Simulation summary

| Compound | Symmetry | Case | Method | Remark | E_form [eV] |
|---|---|---|---|---|---|
| γ-MgH₂ | Pbcn | neutral vacancy on the H sublattice (V_H), 24-atom cell, H-rich growth conditions | revTPSS | doubtful: it includes the strain energy of another functional's geometry | 1.61 |
| Mo4SSe7 | Pm | neutral Mo interstitial, 24-atom cell, from the pure elements | rev-vdW-DF2 | doubtful: it includes the strain energy of another functional's geometry | 2.87 |
| TaMoS₃Se | P3m1 | neutral vacancy on the Ta sublattice (V_Ta), pure-element reservoirs, 24-atom supercell | DFT-LDA | doubtful: it includes the strain energy of another functional's geometry | 4.36 |
| PtAs₂ | P3̄m1 | neutral vacancy on the Pt sublattice (V_Pt), 27-atom cell, As-rich growth conditions | DFT-LDA | doubtful: it includes the strain energy of another functional's geometry | 0.98 |
| diamond-cubic Ge | - | neutral H in an interstitial position (Hᵢ), pure-element reservoirs, 32-atom supercell | RPBE | doubtful: it includes the strain energy of another functional's geometry | 1.60 |
| ordered WS₁.₅Se₀.₅ | P3m1 | neutral O in an interstitial position (Oᵢ), pure-element reservoirs, 24-atom supercell | r2SCAN meta-GGA | doubtful: it includes the strain energy of another functional's geometry | 0.97 |
| HfZrO4 | P-4m2 | neutral Zr vacancy, 24-atom cell, from the pure elements | TPSS | doubtful: it includes the strain energy of another functional's geometry | 15.81 |
| B2 ZnAu | - | neutral vacancy on the Zn sublattice (V_Zn), 32-atom cell, Au-rich growth conditions | DFT (PBEsol) | - | 0.27 |
| Hg2SSe | P-4m2 | neutral Se-on-S antisite, 32-atom cell, from the pure elements | DFT (PBEsol) | - | -0.03 |
| ordered AlP₀.₅As₀.₅ | P3m1 | neutral vacancy on the As sublattice (V_As) (site 3 of 3), pure-element reservoirs, 48-atom supercell | AM05 | doubtful: it includes the strain energy of another functional's geometry | 3.69 |
| Hf₂ZrCN₂ | P3̄m1 | neutral vacancy on the C sublattice (V_C), pure-element reservoirs, 24-atom supercell | MACE-MPA-0 (machine-learned potential) | - | 2.09 |
| hexagonal GaS | - | neutral Ga self-interstitial (Gaᵢ), 32-atom cell, Ga-rich growth conditions | PET-OMat-S (machine-learned potential) | doubtful: it includes the strain energy of another functional's geometry | 1.44 |
| galena (PbS) | Fm3̄m | neutral vacancy on the S sublattice (V_S), 32-atom cell, Pb-rich growth conditions | DFT (PBEsol) | doubtful: it includes the strain energy of another functional's geometry | 1.19 |
| Zn₂Al₅ | C2/m | neutral Zn on the Al site (Zn_Al) (next to 10 Al and 2 Zn), 35-atom cell, Zn-rich growth conditions | DFT (PBE) | - | 0.11 |
| Ge3Si3N8 | R3 | neutral N vacancy (next to 3 Si), 28-atom cell, from the pure elements | DFT (PBEsol) | doubtful: it includes the strain energy of another functional's geometry | 5.30 |
| CuAu-ordered InGaP2 | P-4m2 | neutral P vacancy, 32-atom cell, from the pure elements | DFT (PBE) | - | 2.68 |